## hydroxylated α-cristobalite SiO2(101) (single silanols, 4.9 OH/nm²), band of the bend of OH bonded to Si (mixed with the Si-O stretch of OH bonded to Si; motion of the slab's own bonds; 3 modes per cell) at the reacting site after the step O-H* + HfI4 → O-HfI3* + HI, 1.6 nm² supercell
DFT-PBEsol results
remark: not checked against measurements; the product may have lower forms; less sure, as it couples to atoms that were held; rough, from few k-points
per-cell infrared absorption intensity summed over x and y in the surface plane: 760 km/mol

## clean Ru(0001), band of the rock of CH2 bonded to C and Ru (mixed with the bend of CH bonded to two C, Pt and Ru; twist of CH2 bonded to C and Ru; the higher in wavenumber of 2 such; one mode per cell) at the reacting site after the step Pt(MeCp)Me3 → C9H15Pt* + H* (Pt(MeCp)Me3 dissociates at a C-H bond of the ring's methyl), 1.0 nm² supercell
rev-vdW-DF2 results
remark: not checked against measurements; the product may have lower forms
integrated IR absorption intensity per cell, polarised along the surface normal: 0.0 km/mol

## H-terminated In0.5Ga0.5P(001) with 2×2 periodicity, band of the antisymmetric C-H stretch of CH3 bonded to Zn (2 modes per cell) at the reacting site after the step Zn(CH3)2(g) + H* → ZnCH3* + CH4(g) (at a surface P atom; with one H on each dimer), 1.3 nm² supercell
rev-vdW-DF2 results
remark: not checked against measurements; the product may have lower forms
integrated IR absorption intensity per cell, polarised along the surface normal: 1.4 km/mol

## β-Si3N4(0001) covered with NH2 (6.0 nm⁻²) and NH (6.0 nm⁻²), band of the rock of NH2 bonded to Si (3 modes per cell) at the reacting site after the step N-H* + SiMe3(NMe2) → N-SiMe2(NMe2)* + CH4, 1.5 nm² supercell
DFT-PBEsol results
remark: not checked against measurements; the product may have lower forms; rough, from few k-points
per-cell infrared absorption intensity summed over x and y in the surface plane: 330 km/mol

## otherwise H-passivated Si(001)-(2×1) surface, band of the umbrella of GeH3 bonded to Sn (one mode per cell) at the reacting site after the step Ge2H6(g) → GeH3* + GeH3* (at the two atoms of one dimer (bare Si and bare Sn)), 2.4 nm² supercell
DFT-PBEsol results
remark: not checked against measurements; the product may have lower forms; rough, from few k-points
per-cell infrared absorption intensity summed over x and y in the surface plane: 260 km/mol

## hydroxylated α-Al2O3(0001), with 15.3 bridging OH per nm², band of the bend of CH bonded to two C and Ru (mixed with the C-C stretch of CH bonded to two C and Ru; the 2nd highest in wavenumber of 5 such; 2 modes per cell) at the reacting site after the step O-H* + Ru(EtCp)2 → O-Ru(EtCp)* + EtCpH, 1.4 nm² cell
DFT-PBEsol results
remark: not checked against measurements; the product may have lower forms; rough, from few k-points
per-cell infrared absorption intensity summed over x and y in the surface plane: 4.4 km/mol

## a-InGaZnO4 terminated by OH at an areal density of 6.9 nm⁻², band of the rock of CH3 bonded to Si (the highest in wavenumber of 3 such; 3 modes per cell) at the reacting site after the step O-H* + SiMe3(NMe2) → O-SiMe3* + HNMe2, 1.2 nm² supercell
rev-vdW-DF2 results
remark: not checked against measurements; one small patch, and a learned potential made the glass; the product may have lower forms
integrated IR absorption intensity per cell, polarised along the surface normal: 43 km/mol

## clean Ir(111), band of the umbrella of CH3 bonded to N (mixed with the antisymmetric deformation of CH3 bonded to Si; 2 modes per cell) at the reacting site after the step SiMe3* → SiMe2* + Me* (earlier: SiMe3(NMe2) dissociates at its bond to NMe2), 1.0 nm² supercell
r2SCAN+rVV10 results
remark: not checked against measurements; the product may have lower forms
integrated IR absorption intensity per cell, polarised along the surface normal: 1.4 km/mol